Q: What does r²SCAN give for Pd20AgAu3 (I4/mmm)?
A: The formation energy is -0.03 eV/atom.

Task: estimate the HSE06 result for the (010) monoclinic PdAuAg₄ surface (C2/m, No. 12) (8.1 Å film).
Answer: density of states within about 0.2 eV of the Fermi level 0.208 states/eV per atom

Task: estimate the PBEsol result for the (101̄0) rhombohedral MgHfAs₂ surface (R3̄m, No. 166) (6.6 Å film).
Answer: mean distance to the nearest neighbour 2.575 Å, distance between the film's outermost nuclei 9.427 Å and shortest distance between two atoms 2.497 Å

Q: What does HSE12s give for the (010) monoclinic Sc₆Te₃SeS₂ surface (C2/m, No. 12) (17.4 Å film)?
A: The work function is 3.08 eV.

Q: What does TASK give for a (110) thin film of ordered In₀.₅Ga₀.₅Bi (about 13 Å thick (on the ordered crystal's own axes), with Sb for the outermost Bi)?
A: The work function is 3.96 eV.

Q: What does PBEsol give for monoclinic V₇SiAl₄C₄ (C2/m, No. 12) (close pair)?
A: The density of states within about 0.4 eV of the Fermi level is 0.525 states/eV per atom and the interaction energy of the pair (negative for attraction) is -0.086 eV.

Q: What does HSE06 give for TiRuCoAl (F-43m)?
A: The theoretical band gap is 0.80 eV.

Task: estimate the r²SCAN result for the (100) monoclinic Ni₅Ge surface (C2/m, No. 12) (14.7 Å film).
Answer: work function 4.37 eV

Task: estimate the HISS result for the (101) cubic Ti₆CSb₂ surface (Fm3̄m, No. 225) (19.1 Å film).
Answer: work function 4.14 eV

Task: estimate the SCAN result for a Zr-for-Al substitution (Zr_Al) (6-fold site) in δ-Al₃Ni₂ (1 in 18).
Answer: density of states within about 0.4 eV of the Fermi level 0.299 states/eV per atom

Task: estimate the r²SCAN result for trigonal Ti₂NbRu₆Al₃ (P3̄m1, No. 164).
Answer: density of states within about 0.4 eV of the Fermi level 0.687 states/eV per atom

Task: estimate the r2SCAN+D3(BJ) result for neutral antisite Al on the Y sublattice (Al_Y) in monoclinic YInAlN₃ (P2₁, No. 4) (36-atom cell, from the pure elements).
Answer: formation energy 1.42 eV

Q: What does revTPSS give for cubic Ba₂HfMoO₆ (Fm3̄m, No. 225)?
A: The density of states within about 0.4 eV of the Fermi level is 0.302 states/eV per atom, the spin polarisation near the Fermi level is 78.64 % and the largest spin moment on one atom is 1.534 μB.

Q: What does PBEsol give for a (110) thin film of Ir₂CoGe₄ (about 10 Å thick (on the ordered crystal's own axes))?
A: The density of states within about 0.2 eV of the Fermi level is 0.622 states/eV per atom.

Q: What does MS-PBEl give for tetragonal HfZr₄Zn (P4/mmm, No. 123) (remark: doubtful: it includes the strain energy of another functional's geometry)?
A: The formation energy is -0.07 eV/atom.

Q: What does r2SCAN+rVV10 give for the (010) monoclinic TlNi₃O₆ surface (C2/m, No. 12) (16.9 Å film) (remark: doubtful: it includes the strain energy of another functional's geometry)?
A: The surface energy is 1.10 J/m2.

Task: estimate the optB88-vdW result for neutral antisite Ti on the Al sublattice (Ti_Al) (site 2 of 2) in monoclinic Ti₃TaAl₄ (C2/m, No. 12) (32-atom cell, from the pure elements) (remark: doubtful: it includes the strain energy of another functional's geometry).
Answer: formation energy 0.76 eV

Q: What does r²SCAN give for a neutral vacant Cd site (Vac_Cd) (site 2 of 3) in monoclinic Mg₂Cd₃Zn₃S₈ (Pm, No. 6) (32-atom cell, from the pure elements)?
A: The formation energy is 4.58 eV.

Task: estimate the HSE06 result for the (110) tetragonal MgLa₃Al₂ surface (P4/mmm, No. 123) (7.9 Å film) (remark: doubtful: it includes the strain energy of another functional's geometry).
Answer: surface energy 0.92 J/m2

Q: What does HSE06 give for a (100) film of InAlO3 (about 10 Å thick (on the ordered crystal's own axes))?
A: The theoretical band gap is 3.33 eV.

Task: estimate the r²SCAN result for a neutral vacant Se site (Vac_Se) in tetragonal Cd₃Zn₃S₄Se₂ (P4̄m2, No. 115) (24-atom cell).
Answer: mean outward shift of the defect site's first shell of neighbours -0.299 Å and largest shift of a host atom 0.749 Å

Q: What does MS-B86bl give for Ba2YPdO6 (Fm-3m)?
A: The density of states within about 0.4 eV of the Fermi level is 0.811 states/eV per atom.

Q: What does PBEsol give for tetragonal ordered Ta₀.₈Nb₀.₂Ir (P4/mmm, No. 123) (remark: without LO-TO splitting)?
A: The highest zone-center phonon frequency is 221 cm-1.

Task: estimate the HISS result for monoclinic Nb₅PdSe₈ (Pm, No. 6) (far pair) (remark: doubtful: it includes the strain energy of another functional's geometry).
Answer: interaction energy of the pair (negative for attraction) 0.071 eV